Computed values

We ran r2SCAN+rVV10 on ScSi2Te6Tl3 [P-31c] and found that its bulk elastic modulus is 30 GPa.
When In2P4SnZn [I-4] (temperature: 300) is calculated with Boltzmann equation in PET-MAD, on a structure that the potential relaxed and DFT didn't, the coherence (tunnelling) conductivity normalised to total κL at 300 K (BTE, MLIP force constants) is 0.14 %, the relative weight of the four-phonon channel in the scattering of phonons that carry heat, from MLIP-based Boltzmann transport at 300 K is 20.2 %, the thermal-conductivity-weighted median phonon mean free path at 300 K from the BTE with a machine-learning interatomic potential is 391.3 nm, the a-axis lattice thermal conductivity at 300 K (BTE, machine-learned potential) is 37.50 W/(m K), the κ_lat along the b axis at 300 K from the phonon Boltzmann equation with a machine-learned potential is 37.50 W/(m K) and the c-axis κ_lat at 300 K from Boltzmann transport with a machine-learned force field is 35.08 W/(m K).
We ran r2SCAN on ordered MoAlGe0.5Si0.5 [P4mm] and found that its bulk elastic modulus is 173 GPa.
When BaS8Sn7 [Cm] is calculated with r2SCAN, the magnetic moment is 0.00 μ_B/atom.
We ran r2SCAN on the (010) surface of Cs2LuGaO4 [Cc] and found that its E_surf is 0.50 J m-2.
When Ga2PtTe7V2 [P3m1] is calculated with HSE06, the calculated min. direct gap is 0.64 eV.
When FNi2O4P [P21/c] is calculated with r2SCAN, the calculated band-gap energy is 2.21 eV.
When a (111) slab of zinc-blende MnS is calculated with r2SCAN+rVV10 (remark: may be polar), the E_surf is 1.23 J m-2.
When B6IrW2 [Cmcm] is calculated with r2SCAN, the magnetic moment is 0.00 μ_B/atom.
When Ba2Sn [C2/m] is calculated with HSE06, the magnetic moment is 0.00 μ_B/atom.
We ran Boltzmann equation in r2SCAN+U on Ni2Mn2Cr2O9 [P-3c1] (temperature: 300) (remark: without scattering by spins) and found that its average lattice thermal conductivity at 300 K from the Boltzmann transport equation with r2SCAN+U is 27.13 W/(m K), its lowest directional κL at 300 K (r²SCAN+U) is 26.8 W/(m K) and its ratio of κph along the most conductive direction to that along the least conductive (300 K, Boltzmann equation, r²SCAN+U) is 1.04.
We ran r2SCAN+rVV10 on CuGa [P-6m2] and found that its spin polarization P of the electric current (P < 0 for minority spin) is 0.00 %, its rms Fermi velocity is 11.85 10⁵ m/s, its min. plasma freq. over all directions is 7.63 eV, its ρλ product is 10.0 10⁻¹⁶ Ω m², its best-axis resistivity scaling figure of merit ρ0 × λ is 9.9 10⁻¹⁶ Ω m² and its (ρλ)_max (worst axis) is 10.1 10⁻¹⁶ Ω m².